[r2SCAN] Tm4Rh3IrH6 (Im-3m): calculated density = 11.37 g/cc, density of states at the Fermi level = 0.274 per eV per atom